{"formula": "Pb5HgS6", "sg": "P-6m2", "xc": "PET-OMat-S (machine-learned potential)", "volume [Å³/atom]": 32}